We ran r2SCAN on Bi3Ba (space group Pm-3m, #221) and found that its E_f is -0.51 eV atom⁻¹. When PdK2Te2 (space group Cmc21, #36) is calculated with HSE06, the E_f is -0.96 eV atom⁻¹. When LaPdGe2 (space group Cmcm) is calculated with PET-OMat-S (machine-learned potential), the E_f is -0.85 eV atom⁻¹. When Hg3Cd2S2Se3 (space group Cm, #8) is calculated with PET-MAD-S 1.6 (machine-learned potential), the E_f is -0.46 eV atom⁻¹. When Cu4AlTa (space group F-43m, #216) is calculated with r2SCAN, the E_f is 0.05 eV atom⁻¹. We ran r2SCAN on Y2Ag2Te3S (space group Cm) and found that its E_f is -1.21 eV atom⁻¹. When Al12Ni3CoTa8 (space group R-3m, #166) is calculated with PBEsol, the E_f is -0.44 eV atom⁻¹. When TaNbAsP (space group Cm) is calculated with r2SCAN, the E_f is -0.88 eV atom⁻¹. We ran TPSS on KRb2Tl3I6 (space group C2/m) and found that its E_f is -1.17 eV atom⁻¹. We ran r2SCAN on Al2InNP2 (space group Imm2, #44) and found that its E_f is -0.67 eV atom⁻¹. When SrCo2Ga2 (space group I4/mmm) is calculated with mBEEF (remark: doubtful: it includes the strain energy of another functional's geometry), the E_f is -0.21 eV atom⁻¹. We ran r²SCAN+D3(BJ) on an atomically thin sheet of Bi2SSeI2 (space group Pm, #6) (thickness 1 layer) and found that its E_f is -0.55 eV atom⁻¹. When CrInCs2Cl6 (space group Fm-3m, #225) is calculated with PBEsol (remark: not the ground state), the E_f is -1.51 eV atom⁻¹. We ran HSE06 on NiFe (space group I41/amd) (remark: doubtful: it includes the strain energy of another functional's geometry) and found that its E_f is -0.13 eV atom⁻¹. We ran r²SCAN+SOC on Sn2Zn2Sr (space group P21/m, #11) and found that its E_f is -0.40 eV atom⁻¹. We ran PBEsol on Ni2Mo2NbTi7 (space group I4mm, #107) and found that its E_f is -0.14 eV atom⁻¹.